Calculated properties

Q: What does MACE-MPA-0 (machine-learned potential) give for Zr3Ir (space group Pm-3n)?
A: The lowest optical-branch frequency at the BZ center (negative for an imaginary mode) is 39.66 1/cm.

Q: What does rev-vdW-DF2 give for W<sub>3</sub>NbSe<sub>8</sub> (space group P-6m2)?
A: The formation energy is -0.62 eV/atom.

Task: estimate the r2SCAN result for FePt<sub>4</sub>Zn (space group P4/mmm) (ε<sub>biax</sub> = -1.5% in the (001) plane).
Answer: average DOS within approximately ±0.2 eV of the Fermi level 0.485 states/eV per atom, spin polarisation near the Fermi level -28.10 %, max. atomic spin moment m<sub>s</sub> 3.338 μB, local orbital moment on the most magnetic species 0.047 μB and average in-plane stress (σ<sub>xx</sub> + σ<sub>yy</sub>)/2 (tensile > 0) -4.350 GPa

Task: estimate the r2SCAN result for Ti4InAs3 (space group P63/mmc) (+2% biaxial strain in the (11-20) plane).
Answer: a-axis lattice constant 3.634 Å, length of lattice vector c 26.75 Å, crystallographic density D<sub>x</sub> 5.874 g/cm3, average nearest-neighbor distance 2.593 Å, min. In–1NN distance 3.006 Å and maximum first-shell In–neighbour separation r<sub>max</sub> 3.027 Å